DFT results

[r²SCAN+D3(BJ)] 4Hb-tantalum diselenide [P63/mmc, #194], Al replacing Ta (AlTa) (site 1 of 2), site fraction 1/12 (remark: doubtful): lattice constant c = 25.08 Å
[rev-vdW-DF2] monoclinic NiSe4S2F2 [Cm, #8] (remark: doubtful): lattice constant c = 4.077 Å